First-principles data

compound	space group	functional	result
monoclinic Rb3ScPu2Te6	C2/m	r²SCAN+rVV10 shifted to the HSE06 gap	long-wavelength limit of the optical refractive index n_∞ 2.41; ε_∞ 5.81; refractive index n (λ = 589 nm) 2.67; long-wavelength birefringence 0.224; birefringence at 589 nm 0.402; photon energy hν at the 1 per micron onset of direct absorption 2.21 eV
orthorhombic LiRhGeO4	Imma	r²SCAN	atomic volume 10.4 Å³/atom
tetragonal Ni4BP	P4/mmm	r²SCAN	NN Ni–B separation 2.12 Å; NN Ni–P separation 2.22 Å
orthorhombic Hf4Fe3Rh	Pmmm	r²SCAN	Fermi-level DOS including spin-orbit effects 0.41 per eV per atom; cohesive energy per atom with spin-orbit coupling (SOC) 5.74 eV atom⁻¹